| compound | system | functional | remark | ⁶⁷Zn C_Q [MHz] | electric-field-gradient (EFG) asymmetry η |
|---|---|---|---|---|---|
| amorphous indium-zinc oxide (1:3 In:Zn) | Zn atom (bonded to 4 O; 3.67 Å from the defect) at interstitial H (charge -1; as H on metal; nearest metals Zn at 1.8 Å, Zn at 1.9 Å, In at 2.1 Å, Zn at 2.9 Å and Zn at 3.0 Å) | r2SCAN meta-GGA | such values missed their lab check; a learned potential made the glass; usually not the lowest form at this charge | 20.4 | 0.59 |
| non-crystalline InGaZnO4 | Zn atom (bonded to 4 O; to 5 O without the defect; 2.38 Å from the defect) at an O vacancy (charge 0; the missing O was bonded to 1 In, 1 Ga and 2 Zn; nearest metals In at 1.7 Å, Ga at 1.7 Å, Zn at 2.4 Å, Zn at 2.8 Å and In at 3.6 Å) | r2SCAN meta-GGA | such values missed their lab check; a learned potential made the glass | 25.0 | 0.54 |